{"formula": "ZnCd3Te4", "sg": "P-43m", "case": "-3.6% uniaxial strain along [110]", "xc": "bond-order (force field)", "strain-induced change in total energy [meV per atom]": 6.517, "uniaxial stress (tension positive) [GPa]": -1.769}